Relaxed structures from a DFT study of these cases, among others:
- the reaction O(surface) + 2 HF(g) → 2 F(surface) + H2O(g) on a rearranged form of fluorinated wurtzite ZnO(10-10), with F, after replacing 0.7 O per nm² by 2 F each
- the reaction O(surface) + F2(g) → 2 F(surface) + 1/2 O2(g) on a rearranged form of fluorinated wurtzite ZnO(10-10), with F, after replacing 0.7 O per nm² by 2 F each
- the removal of one surface atom as ZnF2(g) on a rearranged form of fluorinated wurtzite ZnO(10-10), with F, after replacing 0.7 O per nm² by 2 F each
- the reaction O(surface) + 2 HF(g) → 2 F(surface) + H2O(g) on a rearranged form of fluorinated wurtzite ZnO(10-10), with F, after replacing 1.5 O per nm² by 2 F each
- the reaction O(surface) + F2(g) → 2 F(surface) + 1/2 O2(g) on a rearranged form of fluorinated wurtzite ZnO(10-10), with F, after replacing 1.5 O per nm² by 2 F each
- the removal of one surface atom as ZnF2(g) on a rearranged form of fluorinated wurtzite ZnO(10-10), with F, after replacing 1.5 O per nm² by 2 F each
- the reaction O(surface) + 2 HF(g) → 2 F(surface) + H2O(g) on a rearranged form of fluorinated wurtzite ZnO(10-10), with F, after replacing 2.2 O per nm² by 2 F each
- the reaction O(surface) + F2(g) → 2 F(surface) + 1/2 O2(g) on a rearranged form of fluorinated wurtzite ZnO(10-10), with F, after replacing 2.2 O per nm² by 2 F each

They can include metastable forms and reference structures, such as a clean host or a free molecule. Learned potentials proposed many of the starting structures, and made any amorphous part.

The surface at one coverage (F34O47Zn64), relaxed in r2SCAN+rVV10 with the first 72 atoms held:
145
Lattice="12.9027 0 0 0 10.3924 0 0 0 32" pbc="T T F"
F 0.228 5.084 2
F 6.679 5.086 2.002
F 0.231 10.291 2
F 6.679 10.28 2.001
F 3.348 4.795 2.56
F 9.8 4.792 2.567
F 3.35 9.99 2.565
F 9.803 9.985 2.575
Zn 5.143 0.086 3.165
Zn 11.598 0.092 3.163
Zn 5.142 5.278 3.165
Zn 11.596 5.282 3.165
Zn 1.609 5.006 3.352
Zn 8.059 5.004 3.354
Zn 1.609 10.204 3.354
Zn 8.057 10.197 3.355
O 4.894 1.881 3.752
O 11.345 1.885 3.753
O 4.891 7.072 3.755
O 11.343 7.074 3.755
F 1.657 1.815 3.924
F 8.106 1.809 3.923
F 1.655 7.01 3.924
F 8.105 7.008 3.924
Zn 6.365 2.623 4.646
Zn 12.816 2.628 4.646
O 0.067 4.546 4.565
O 6.515 4.541 4.564
Zn 6.362 7.818 4.645
Zn 12.815 7.821 4.645
O 0.065 9.74 4.562
O 6.511 9.736 4.564
Zn 3.394 2.386 4.68
Zn 9.843 2.387 4.68
Zn 3.392 7.582 4.68
Zn 9.842 7.583 4.68
F 2.96 4.326 4.984
F 9.396 4.321 4.989
F 2.952 9.521 4.988
F 9.393 9.515 4.994
Zn 0.012 5.168 6.414
Zn 6.463 5.165 6.413
Zn 0.011 10.362 6.412
Zn 6.462 10.361 6.413
O 0.014 1.943 6.505
O 6.466 1.941 6.506
O 0.015 7.141 6.506
O 6.466 7.138 6.506
O 3.229 1.921 6.573
O 9.68 1.92 6.573
O 3.228 7.118 6.574
O 9.68 7.115 6.574
Zn 3.212 5.186 6.766
Zn 9.664 5.185 6.766
Zn 3.213 10.382 6.767
Zn 9.664 10.382 6.767
Zn 1.595 2.583 7.441
Zn 4.875 2.57 7.447
Zn 8.046 2.583 7.441
Zn 11.327 2.569 7.447
Zn 1.595 7.781 7.441
Zn 4.876 7.765 7.447
Zn 8.047 7.78 7.441
Zn 11.326 7.766 7.447
O 1.552 4.545 7.519
O 4.884 4.542 7.481
O 8.002 4.544 7.52
O 11.336 4.541 7.481
O 1.551 9.742 7.519
O 4.884 9.737 7.481
O 8.002 9.741 7.52
O 11.336 9.738 7.481
Zn 11.322 0.006 9.347
O 1.606 1.983 9.342
O 4.854 1.955 9.33
O 8.064 1.961 9.332
O 11.318 1.969 9.336
Zn 4.905 5.168 9.34
O 1.61 7.123 9.289
O 4.852 7.141 9.305
O 8.053 7.131 9.304
O 11.292 7.124 9.295
Zn 4.871 10.386 9.345
Zn 1.576 0.024 9.362
Zn 8.038 0 9.369
Zn 1.563 5.149 9.403
Zn 11.313 5.146 9.379
Zn 8.039 5.157 9.392
Zn 3.219 7.786 10.142
O 3.262 4.562 10.215
Zn 0.002 7.771 10.168
Zn 6.461 7.783 10.21
Zn 9.678 7.779 10.163
O 3.223 9.737 10.242
O 9.687 9.734 10.241
Zn 0.008 2.632 10.321
Zn 3.233 2.592 10.268
Zn 6.46 2.577 10.295
Zn 9.687 2.581 10.267
O 9.673 4.547 10.281
O 0 9.722 10.299
O 6.446 9.731 10.314
O 6.447 4.543 10.353
O 12.88 4.596 10.395
F 3.139 7.104 11.955
F 6.359 7.086 11.997
F 9.656 7.088 11.955
F 0.057 7.168 11.984
O 0.005 1.859 12.134
O 3.263 1.877 12.113
O 6.463 1.876 12.146
O 9.681 1.852 12.107
Zn 3.401 5.215 12.06
Zn 3.256 10.291 12.092
Zn 9.681 10.276 12.114
Zn 9.666 5.161 12.195
Zn 6.454 10.299 12.176
Zn 12.884 10.27 12.155
Zn 6.464 5.169 12.254
Zn 12.817 5.282 12.347
F 1.71 4.333 12.566
Zn 4.844 2.503 13.037
Zn 8.082 2.505 13.019
Zn 11.268 2.506 13.014
F 4.83 9.826 13.048
F 8.078 9.811 13.028
F 11.276 9.794 13.033
Zn 1.615 2.317 13.068
O 4.826 4.528 13.094
O 8.063 4.516 13.064
O 11.222 4.481 13.067
F 1.639 10.075 13.104
F 0.369 5.57 14.381
F 1.94 2.843 14.849
F 11.678 2.544 14.873
F 8.275 2.565 14.929
F 4.987 2.562 14.951
Zn 8.191 4.508 15.039
Zn 4.826 4.49 15.069
Zn 11.552 4.514 15.089
Zn 1.474 4.546 15.642
F 6.51 5.12 15.689
F 9.837 5.161 15.673
F 3.241 5.176 15.847
F 12.783 4.454 16.622

The surface at one coverage (F36O46Zn64), relaxed in r2SCAN+rVV10 with the first 72 atoms held:
146
Lattice="12.9027 0 0 0 10.3924 0 0 0 32" pbc="T T F"
F 0.228 5.084 2
F 6.679 5.086 2.002
F 0.231 10.291 2
F 6.679 10.28 2.001
F 3.348 4.795 2.56
F 9.8 4.792 2.567
F 3.35 9.99 2.565
F 9.803 9.985 2.575
Zn 5.143 0.086 3.165
Zn 11.598 0.092 3.163
Zn 5.142 5.278 3.165
Zn 11.596 5.282 3.165
Zn 1.609 5.006 3.352
Zn 8.059 5.004 3.354
Zn 1.609 10.204 3.354
Zn 8.057 10.197 3.355
O 4.894 1.881 3.752
O 11.345 1.885 3.753
O 4.891 7.072 3.755
O 11.343 7.074 3.755
F 1.657 1.815 3.924
F 8.106 1.809 3.923
F 1.655 7.01 3.924
F 8.105 7.008 3.924
Zn 6.365 2.623 4.646
Zn 12.816 2.628 4.646
O 0.067 4.546 4.565
O 6.515 4.541 4.564
Zn 6.362 7.818 4.645
Zn 12.815 7.821 4.645
O 0.065 9.74 4.562
O 6.511 9.736 4.564
Zn 3.394 2.386 4.68
Zn 9.843 2.387 4.68
Zn 3.392 7.582 4.68
Zn 9.842 7.583 4.68
F 2.96 4.326 4.984
F 9.396 4.321 4.989
F 2.952 9.521 4.988
F 9.393 9.515 4.994
Zn 0.012 5.168 6.414
Zn 6.463 5.165 6.413
Zn 0.011 10.362 6.412
Zn 6.462 10.361 6.413
O 0.014 1.943 6.505
O 6.466 1.941 6.506
O 0.015 7.141 6.506
O 6.466 7.138 6.506
O 3.229 1.921 6.573
O 9.68 1.92 6.573
O 3.228 7.118 6.574
O 9.68 7.115 6.574
Zn 3.212 5.186 6.766
Zn 9.664 5.185 6.766
Zn 3.213 10.382 6.767
Zn 9.664 10.382 6.767
Zn 1.595 2.583 7.441
Zn 4.875 2.57 7.447
Zn 8.046 2.583 7.441
Zn 11.327 2.569 7.447
Zn 1.595 7.781 7.441
Zn 4.876 7.765 7.447
Zn 8.047 7.78 7.441
Zn 11.326 7.766 7.447
O 1.552 4.545 7.519
O 4.884 4.542 7.481
O 8.002 4.544 7.52
O 11.336 4.541 7.481
O 1.551 9.742 7.519
O 4.884 9.737 7.481
O 8.002 9.741 7.52
O 11.336 9.738 7.481
O 1.562 1.924 9.29
O 4.86 1.919 9.336
O 8.063 1.907 9.291
O 11.347 1.93 9.305
Zn 4.838 5.249 9.333
Zn 11.331 5.182 9.345
O 11.335 7.149 9.312
O 1.601 7.179 9.339
O 4.807 7.208 9.321
Zn 1.549 5.223 9.352
Zn 8.037 5.207 9.36
O 8.074 7.177 9.352
Zn 1.607 10.345 9.399
Zn 4.886 10.327 9.373
Zn 8.033 10.338 9.398
Zn 11.322 10.355 9.378
Zn 9.694 2.534 10.117
Zn 3.194 2.606 10.065
Zn 6.464 2.625 10.141
O 3.204 4.534 10.175
O 9.68 4.492 10.202
O 6.421 4.578 10.216
Zn 6.443 7.801 10.224
Zn 9.719 7.837 10.182
O 12.894 4.508 10.311
O 0.008 9.729 10.319
O 3.266 9.756 10.315
O 9.666 9.775 10.33
Zn 0.014 2.519 10.379
Zn 0.01 7.763 10.377
Zn 3.198 7.762 10.371
O 6.456 9.754 10.418
F 2.752 1.889 11.863
F 6.065 6.849 11.892
F 10.08 6.878 11.856
F 10.011 1.898 11.95
F 7.237 2.725 11.95
Zn 3.286 5.103 12.044
Zn 9.608 4.964 12.062
Zn 0 5.301 12.076
Zn 3.463 0.005 12.154
O 12.891 1.88 12.217
Zn 6.438 4.827 12.184
O 3.112 7.02 12.153
O 0.039 7.169 12.234
Zn 12.77 10.327 12.183
Zn 9.599 10.144 12.309
Zn 6.562 10.055 12.366
F 5.132 1.182 12.469
F 8.037 8.556 12.544
F 1.573 4.382 12.893
F 11.328 4.391 12.857
F 4.876 9.165 12.944
F 1.74 9.737 12.894
O 4.768 4.481 13.019
O 11.237 9.717 13.087
F 8.034 0.615 13.182
O 8.107 4.966 13.192
Zn 1.661 7.638 13.447
Zn 1.424 2.407 13.481
Zn 11.428 2.367 13.471
Zn 4.644 7.194 13.506
Zn 11.53 7.895 13.598
Zn 8.086 2.903 13.749
Zn 8.115 6.89 13.748
Zn 4.769 2.754 13.763
F 3.086 2.084 14.394
F 9.875 7.228 14.42
F 9.8 2.602 14.46
F 6.342 7.109 14.451
F 6.451 2.583 14.673
F 3.162 7.46 14.704
F 0.206 7.806 14.728
F 12.879 2.566 14.751

The surface at one coverage (F38O45Zn64), relaxed in r2SCAN+rVV10 with the first 72 atoms held:
147
Lattice="12.9027 0 0 0 10.3924 0 0 0 32" pbc="T T F"
F 0.228 5.084 2
F 6.679 5.086 2.002
F 0.231 10.291 2
F 6.679 10.28 2.001
F 3.348 4.795 2.56
F 9.8 4.792 2.567
F 3.35 9.99 2.565
F 9.803 9.985 2.575
Zn 5.143 0.086 3.165
Zn 11.598 0.092 3.163
Zn 5.142 5.278 3.165
Zn 11.596 5.282 3.165
Zn 1.609 5.006 3.352
Zn 8.059 5.004 3.354
Zn 1.609 10.204 3.354
Zn 8.057 10.197 3.355
O 4.894 1.881 3.752
O 11.345 1.885 3.753
O 4.891 7.072 3.755
O 11.343 7.074 3.755
F 1.657 1.815 3.924
F 8.106 1.809 3.923
F 1.655 7.01 3.924
F 8.105 7.008 3.924
Zn 6.365 2.623 4.646
Zn 12.816 2.628 4.646
O 0.067 4.546 4.565
O 6.515 4.541 4.564
Zn 6.362 7.818 4.645
Zn 12.815 7.821 4.645
O 0.065 9.74 4.562
O 6.511 9.736 4.564
Zn 3.394 2.386 4.68
Zn 9.843 2.387 4.68
Zn 3.392 7.582 4.68
Zn 9.842 7.583 4.68
F 2.96 4.326 4.984
F 9.396 4.321 4.989
F 2.952 9.521 4.988
F 9.393 9.515 4.994
Zn 0.012 5.168 6.414
Zn 6.463 5.165 6.413
Zn 0.011 10.362 6.412
Zn 6.462 10.361 6.413
O 0.014 1.943 6.505
O 6.466 1.941 6.506
O 0.015 7.141 6.506
O 6.466 7.138 6.506
O 3.229 1.921 6.573
O 9.68 1.92 6.573
O 3.228 7.118 6.574
O 9.68 7.115 6.574
Zn 3.212 5.186 6.766
Zn 9.664 5.185 6.766
Zn 3.213 10.382 6.767
Zn 9.664 10.382 6.767
Zn 1.595 2.583 7.441
Zn 4.875 2.57 7.447
Zn 8.046 2.583 7.441
Zn 11.327 2.569 7.447
Zn 1.595 7.781 7.441
Zn 4.876 7.765 7.447
Zn 8.047 7.78 7.441
Zn 11.326 7.766 7.447
O 1.552 4.545 7.519
O 4.884 4.542 7.481
O 8.002 4.544 7.52
O 11.336 4.541 7.481
O 1.551 9.742 7.519
O 4.884 9.737 7.481
O 8.002 9.741 7.52
O 11.336 9.738 7.481
O 4.851 1.875 9.27
O 8.017 1.924 9.306
O 11.328 1.934 9.309
O 1.598 1.963 9.317
Zn 4.849 5.206 9.331
Zn 11.318 5.198 9.335
O 1.556 7.159 9.321
O 4.845 7.18 9.328
O 8.092 7.184 9.345
O 11.335 7.167 9.326
Zn 1.538 5.192 9.354
Zn 8.043 5.212 9.359
Zn 4.915 10.32 9.378
Zn 1.622 10.39 9.4
Zn 8.011 10.357 9.41
Zn 11.319 10.358 9.377
Zn 9.659 2.532 10.118
Zn 3.19 7.799 10.143
Zn 3.25 2.55 10.204
Zn 6.387 2.625 10.199
O 3.188 4.546 10.166
O 9.686 4.497 10.202
O 6.439 4.599 10.227
Zn 6.468 7.802 10.243
Zn 9.716 7.859 10.196
O 12.871 4.516 10.306
O 0.024 9.743 10.315
O 3.277 9.729 10.309
O 9.661 9.799 10.334
Zn 0.006 2.526 10.359
Zn 0.001 7.782 10.392
O 6.457 9.751 10.476
F 4.723 2.96 11.681
F 2.599 1.576 11.906
F 2.931 6.919 11.907
F 6.37 6.852 11.936
F 10.098 6.893 11.876
F 9.995 1.945 11.974
F 7.321 2.76 11.953
Zn 3.454 4.941 12.018
Zn 9.636 4.96 12.056
Zn 0.008 5.303 12.059
O 12.862 1.913 12.207
Zn 6.505 4.824 12.185
Zn 3.51 10.208 12.212
Zn 12.784 10.362 12.169
O 0.051 7.173 12.264
Zn 9.592 10.196 12.318
Zn 6.537 9.914 12.474
F 8.132 8.607 12.608
F 1.65 4.424 12.792
F 4.838 8.744 12.755
F 11.356 4.413 12.89
F 1.727 9.592 12.911
F 5.071 0.798 13.002
O 11.248 9.741 13.064
F 8.009 0.637 13.193
O 8.169 4.957 13.224
O 4.862 4.986 13.271
Zn 1.438 2.447 13.425
Zn 11.448 2.384 13.496
Zn 1.527 7.637 13.523
Zn 11.493 7.926 13.597
Zn 4.842 2.917 13.685
Zn 8.165 2.867 13.737
Zn 4.884 6.902 13.733
Zn 8.198 6.877 13.743
F 3.109 2.531 14.353
F 9.845 2.551 14.519
F 9.93 7.204 14.477
F 3.141 7.294 14.469
F 6.475 2.787 14.628
F 6.544 7.307 14.616
F 0.031 2.569 14.742
F 0.109 7.792 14.816

The surface at one coverage (F40O44Zn64), relaxed in r2SCAN+rVV10 with the first 72 atoms held:
148
Lattice="12.9027 0 0 0 10.3924 0 0 0 32" pbc="T T F"
F 0.228 5.084 2
F 6.679 5.086 2.002
F 0.231 10.291 2
F 6.679 10.28 2.001
F 3.348 4.795 2.56
F 9.8 4.792 2.567
F 3.35 9.99 2.565
F 9.803 9.985 2.575
Zn 5.143 0.086 3.165
Zn 11.598 0.092 3.163
Zn 5.142 5.278 3.165
Zn 11.596 5.282 3.165
Zn 1.609 5.006 3.352
Zn 8.059 5.004 3.354
Zn 1.609 10.204 3.354
Zn 8.057 10.197 3.355
O 4.894 1.881 3.752
O 11.345 1.885 3.753
O 4.891 7.072 3.755
O 11.343 7.074 3.755
F 1.657 1.815 3.924
F 8.106 1.809 3.923
F 1.655 7.01 3.924
F 8.105 7.008 3.924
Zn 6.365 2.623 4.646
Zn 12.816 2.628 4.646
O 0.067 4.546 4.565
O 6.515 4.541 4.564
Zn 6.362 7.818 4.645
Zn 12.815 7.821 4.645
O 0.065 9.74 4.562
O 6.511 9.736 4.564
Zn 3.394 2.386 4.68
Zn 9.843 2.387 4.68
Zn 3.392 7.582 4.68
Zn 9.842 7.583 4.68
F 2.96 4.326 4.984
F 9.396 4.321 4.989
F 2.952 9.521 4.988
F 9.393 9.515 4.994
Zn 0.012 5.168 6.414
Zn 6.463 5.165 6.413
Zn 0.011 10.362 6.412
Zn 6.462 10.361 6.413
O 0.014 1.943 6.505
O 6.466 1.941 6.506
O 0.015 7.141 6.506
O 6.466 7.138 6.506
O 3.229 1.921 6.573
O 9.68 1.92 6.573
O 3.228 7.118 6.574
O 9.68 7.115 6.574
Zn 3.212 5.186 6.766
Zn 9.664 5.185 6.766
Zn 3.213 10.382 6.767
Zn 9.664 10.382 6.767
Zn 1.595 2.583 7.441
Zn 4.875 2.57 7.447
Zn 8.046 2.583 7.441
Zn 11.327 2.569 7.447
Zn 1.595 7.781 7.441
Zn 4.876 7.765 7.447
Zn 8.047 7.78 7.441
Zn 11.326 7.766 7.447
O 1.552 4.545 7.519
O 4.884 4.542 7.481
O 8.002 4.544 7.52
O 11.336 4.541 7.481
O 1.551 9.742 7.519
O 4.884 9.737 7.481
O 8.002 9.741 7.52
O 11.336 9.738 7.481
Zn 4.834 0.02 9.343
O 11.316 1.894 9.318
O 1.628 1.959 9.315
O 4.875 1.99 9.328
O 8.044 1.982 9.323
Zn 4.833 5.217 9.344
O 11.316 7.089 9.316
O 1.629 7.155 9.314
O 4.876 7.187 9.329
O 8.046 7.178 9.324
Zn 8.053 0.018 9.353
Zn 11.319 5.125 9.35
Zn 1.563 5.184 9.393
Zn 8.054 5.214 9.353
Zn 11.319 10.323 9.35
Zn 1.562 10.38 9.393
Zn 9.72 2.563 10.196
Zn 3.224 2.653 10.158
O 12.887 4.462 10.246
Zn 3.225 7.849 10.159
Zn 9.723 7.758 10.198
O 12.887 9.658 10.247
Zn 6.465 2.62 10.331
O 9.657 4.521 10.276
O 3.231 4.606 10.321
O 6.444 4.585 10.272
Zn 6.468 7.815 10.331
O 9.656 9.716 10.272
O 3.232 9.803 10.32
O 6.444 9.781 10.273
Zn 0.015 2.487 10.358
Zn 0.015 7.683 10.354
F 0.857 1.333 11.905
F 9.085 1.719 11.909
F 11.495 2.908 11.937
F 0.856 6.532 11.902
F 9.084 6.914 11.911
F 11.488 8.104 11.927
Zn 6.462 0.199 11.999
F 3.614 1.902 11.963
Zn 6.461 5.395 11.999
F 3.615 7.094 11.963
Zn 9.849 4.996 12.133
Zn 9.848 10.192 12.127
O 6.406 2.074 12.232
Zn 12.72 4.786 12.195
Zn 3.02 5.123 12.203
O 6.407 7.269 12.232
Zn 12.724 9.977 12.199
Zn 3.023 10.322 12.2
F 1.51 3.757 12.4
F 1.516 8.953 12.396
F 4.886 4.601 12.847
F 4.887 9.795 12.846
F 8.031 4.528 12.869
F 8.032 9.724 12.867
O 11.281 0.16 13.23
O 11.283 5.366 13.231
Zn 4.992 2.645 13.508
Zn 7.904 2.56 13.475
Zn 4.992 7.839 13.507
Zn 7.902 7.757 13.476
Zn 11.277 1.977 13.722
Zn 1.72 2.265 13.746
Zn 11.273 7.185 13.718
Zn 1.719 7.464 13.745
F 2.376 0.477 13.917
F 2.366 5.675 13.918
F 9.594 2.644 14.345
F 9.59 7.843 14.35
F 3.381 2.969 14.421
F 3.381 8.159 14.423
F 0 2.619 14.485
F 12.899 7.844 14.467
F 6.477 2.677 14.766
F 6.475 7.866 14.767

The surface at one coverage (F40O44Zn64), relaxed in r2SCAN+rVV10 with the first 72 atoms held:
148
Lattice="12.9027 0 0 0 10.3924 0 0 0 32" pbc="T T F"
F 0.228 5.084 2
F 6.679 5.086 2.002
F 0.231 10.291 2
F 6.679 10.28 2.001
F 3.348 4.795 2.56
F 9.8 4.792 2.567
F 3.35 9.99 2.565
F 9.803 9.985 2.575
Zn 5.143 0.086 3.165
Zn 11.598 0.092 3.163
Zn 5.142 5.278 3.165
Zn 11.596 5.282 3.165
Zn 1.609 5.006 3.352
Zn 8.059 5.004 3.354
Zn 1.609 10.204 3.354
Zn 8.057 10.197 3.355
O 4.894 1.881 3.752
O 11.345 1.885 3.753
O 4.891 7.072 3.755
O 11.343 7.074 3.755
F 1.657 1.815 3.924
F 8.106 1.809 3.923
F 1.655 7.01 3.924
F 8.105 7.008 3.924
Zn 6.365 2.623 4.646
Zn 12.816 2.628 4.646
O 0.067 4.546 4.565
O 6.515 4.541 4.564
Zn 6.362 7.818 4.645
Zn 12.815 7.821 4.645
O 0.065 9.74 4.562
O 6.511 9.736 4.564
Zn 3.394 2.386 4.68
Zn 9.843 2.387 4.68
Zn 3.392 7.582 4.68
Zn 9.842 7.583 4.68
F 2.96 4.326 4.984
F 9.396 4.321 4.989
F 2.952 9.521 4.988
F 9.393 9.515 4.994
Zn 0.012 5.168 6.414
Zn 6.463 5.165 6.413
Zn 0.011 10.362 6.412
Zn 6.462 10.361 6.413
O 0.014 1.943 6.505
O 6.466 1.941 6.506
O 0.015 7.141 6.506
O 6.466 7.138 6.506
O 3.229 1.921 6.573
O 9.68 1.92 6.573
O 3.228 7.118 6.574
O 9.68 7.115 6.574
Zn 3.212 5.186 6.766
Zn 9.664 5.185 6.766
Zn 3.213 10.382 6.767
Zn 9.664 10.382 6.767
Zn 1.595 2.583 7.441
Zn 4.875 2.57 7.447
Zn 8.046 2.583 7.441
Zn 11.327 2.569 7.447
Zn 1.595 7.781 7.441
Zn 4.876 7.765 7.447
Zn 8.047 7.78 7.441
Zn 11.326 7.766 7.447
O 1.552 4.545 7.519
O 4.884 4.542 7.481
O 8.002 4.544 7.52
O 11.336 4.541 7.481
O 1.551 9.742 7.519
O 4.884 9.737 7.481
O 8.002 9.741 7.52
O 11.336 9.738 7.481
Zn 4.863 0.043 9.329
Zn 11.315 0.043 9.329
O 1.611 2.012 9.334
O 4.849 2.009 9.33
O 8.062 2.012 9.334
O 11.301 2.009 9.331
O 4.848 7.049 9.287
O 11.299 7.049 9.287
O 1.615 7.053 9.288
O 8.066 7.052 9.288
Zn 1.586 0.049 9.352
Zn 8.037 0.048 9.352
Zn 4.859 5.088 9.434
Zn 11.31 5.088 9.433
Zn 1.592 5.093 9.451
Zn 8.043 5.093 9.451
Zn 0.007 7.747 10.085
Zn 6.458 7.747 10.086
Zn 3.23 7.755 10.059
Zn 9.681 7.755 10.059
O 3.23 9.712 10.091
O 6.444 9.697 10.147
O 9.681 9.712 10.091
O 12.896 9.697 10.146
Zn 3.23 2.614 10.25
Zn 9.681 2.614 10.25
Zn 0.005 2.619 10.273
Zn 6.456 2.618 10.273
O 3.23 4.56 10.444
O 9.681 4.56 10.444
O 6.446 4.559 10.482
O 12.897 4.56 10.482
F 3.234 1.573 11.893
F 6.444 1.571 11.907
F 9.688 1.573 11.894
F 12.893 1.57 11.907
F 0.009 7.712 12.039
F 3.224 7.727 12.016
F 6.457 7.713 12.039
F 9.673 7.726 12.016
Zn 3.229 9.896 12.044
Zn 9.68 9.896 12.044
Zn 6.447 9.893 12.088
Zn 12.899 9.891 12.088
Zn 3.227 4.765 12.458
Zn 6.45 4.77 12.486
Zn 9.679 4.765 12.458
Zn 12.901 4.771 12.486
F 1.613 3.462 12.755
F 4.836 3.469 12.771
F 8.065 3.461 12.756
F 11.287 3.471 12.772
F 1.619 5.891 12.973
F 4.834 5.9 12.972
F 8.07 5.891 12.971
F 11.285 5.902 12.971
O 1.623 9.909 13.094
O 4.827 9.904 13.104
O 8.074 9.909 13.094
O 11.279 9.903 13.104
Zn 1.614 1.478 13.602
Zn 4.835 1.478 13.606
Zn 8.066 1.478 13.603
Zn 11.286 1.478 13.605
Zn 1.614 7.958 13.676
Zn 4.835 7.957 13.686
Zn 8.065 7.958 13.675
Zn 11.286 7.957 13.687
F 0 1.801 14.568
F 3.223 1.816 14.569
F 6.451 1.8 14.569
F 9.675 1.814 14.569
F 0.001 7.698 14.667
F 3.222 7.683 14.666
F 6.453 7.697 14.667
F 9.672 7.682 14.666

The surface at one coverage (F44O42Zn64), relaxed in r2SCAN+rVV10 with the first 72 atoms held:
150
Lattice="12.9027 0 0 0 10.3924 0 0 0 32" pbc="T T F"
F 0.228 5.084 2
F 6.679 5.086 2.002
F 0.231 10.291 2
F 6.679 10.28 2.001
F 3.348 4.795 2.56
F 9.8 4.792 2.567
F 3.35 9.99 2.565
F 9.803 9.985 2.575
Zn 5.143 0.086 3.165
Zn 11.598 0.092 3.163
Zn 5.142 5.278 3.165
Zn 11.596 5.282 3.165
Zn 1.609 5.006 3.352
Zn 8.059 5.004 3.354
Zn 1.609 10.204 3.354
Zn 8.057 10.197 3.355
O 4.894 1.881 3.752
O 11.345 1.885 3.753
O 4.891 7.072 3.755
O 11.343 7.074 3.755
F 1.657 1.815 3.924
F 8.106 1.809 3.923
F 1.655 7.01 3.924
F 8.105 7.008 3.924
Zn 6.365 2.623 4.646
Zn 12.816 2.628 4.646
O 0.067 4.546 4.565
O 6.515 4.541 4.564
Zn 6.362 7.818 4.645
Zn 12.815 7.821 4.645
O 0.065 9.74 4.562
O 6.511 9.736 4.564
Zn 3.394 2.386 4.68
Zn 9.843 2.387 4.68
Zn 3.392 7.582 4.68
Zn 9.842 7.583 4.68
F 2.96 4.326 4.984
F 9.396 4.321 4.989
F 2.952 9.521 4.988
F 9.393 9.515 4.994
Zn 0.012 5.168 6.414
Zn 6.463 5.165 6.413
Zn 0.011 10.362 6.412
Zn 6.462 10.361 6.413
O 0.014 1.943 6.505
O 6.466 1.941 6.506
O 0.015 7.141 6.506
O 6.466 7.138 6.506
O 3.229 1.921 6.573
O 9.68 1.92 6.573
O 3.228 7.118 6.574
O 9.68 7.115 6.574
Zn 3.212 5.186 6.766
Zn 9.664 5.185 6.766
Zn 3.213 10.382 6.767
Zn 9.664 10.382 6.767
Zn 1.595 2.583 7.441
Zn 4.875 2.57 7.447
Zn 8.046 2.583 7.441
Zn 11.327 2.569 7.447
Zn 1.595 7.781 7.441
Zn 4.876 7.765 7.447
Zn 8.047 7.78 7.441
Zn 11.326 7.766 7.447
O 1.552 4.545 7.519
O 4.884 4.542 7.481
O 8.002 4.544 7.52
O 11.336 4.541 7.481
O 1.551 9.742 7.519
O 4.884 9.737 7.481
O 8.002 9.741 7.52
O 11.336 9.738 7.481
Zn 1.405 0.046 9.341
Zn 5.045 0.018 9.289
O 4.853 1.949 9.34
O 11.305 1.919 9.304
O 1.642 1.969 9.33
O 8.069 1.971 9.303
Zn 4.957 5.224 9.305
O 11.307 7.12 9.323
O 1.702 7.161 9.34
O 8.006 7.167 9.314
Zn 8.045 0.016 9.368
Zn 11.33 5.146 9.359
Zn 1.513 5.217 9.371
Zn 8.043 5.207 9.365
O 4.831 7.163 9.384
Zn 11.317 10.352 9.357
F 3.23 9.74 9.825
F 3.251 4.364 9.94
Zn 9.668 7.777 10.147
Zn 9.702 2.58 10.215
Zn 12.887 2.606 10.233
O 9.666 4.546 10.217
Zn 0.03 7.779 10.181
O 9.667 9.727 10.191
Zn 6.478 2.564 10.315
O 6.463 4.531 10.273
O 12.899 4.541 10.325
O 6.499 9.706 10.323
Zn 3.241 2.309 10.434
Zn 3.258 7.736 10.447
Zn 6.448 7.729 10.427
O 12.854 9.707 10.358
F 0.424 1.533 11.828
F 9.173 1.607 11.917
F 11.206 3.108 11.88
F 0.409 6.829 11.869
F 9.173 6.904 11.88
F 1.904 8.947 11.919
F 4.546 8.869 11.899
O 6.475 1.879 12.11
Zn 9.927 4.988 12.085
Zn 6.345 5.158 12.115
F 3.172 6.571 12.092
F 11.152 8.58 12.086
Zn 9.834 10.124 12.088
Zn 6.3 10.353 12.144
O 3.339 1.564 12.198
F 1.783 3.985 12.256
O 6.467 7.031 12.278
F 4.703 4.148 12.376
Zn 0.018 4.862 12.354
Zn 0.071 9.959 12.388
F 8.105 4.416 12.779
F 8.081 9.611 12.816
Zn 3.277 10.145 12.921
F 11.301 0.453 13.246
O 11.337 5.409 13.237
Zn 1.754 2.196 13.304
Zn 4.864 2.273 13.326
Zn 7.815 2.478 13.401
Zn 1.71 7.515 13.372
Zn 3.179 4.904 13.518
Zn 7.939 7.656 13.462
Zn 11.312 7.248 13.582
Zn 5.02 7.633 13.588
F 5.116 0.165 13.745
Zn 11.225 2.396 13.688
F 1.456 0.267 13.799
F 12.901 8.403 13.925
F 0.076 2.926 14.12
F 1.494 5.768 14.121
F 3.257 8.479 14.147
F 9.48 2.499 14.386
F 3.203 3.105 14.395
F 4.543 5.939 14.37
F 9.622 7.762 14.369
F 6.286 2.886 14.526
F 6.525 8.175 14.673
